heavily doped InP (F-43m) with 1.56% substitution of In by C ([C] = 3.1×10²⁰ cm⁻³), periodic neutral doping, host r2SCAN-rVV10 lattice, site symmetry 3m, without spin-orbit coupling by TASK on r²SCAN geometries (remark: not checked against measurements; another form is close in energy, and other methods may prefer it) -> calculated average majority-spin C p-level energy in the gap above the valence-band edge 0.40 eV, calculated bottom of the majority-spin carbon p level in the gap above the valence band edge 0.34 eV, calculated highest energy of the majority-spin C p-like gap state above the top of the valence band 0.41 eV, occupancy f of the majority-spin gap level with C p character 100 %, share on C of the majority-spin C p level in the gap 28 %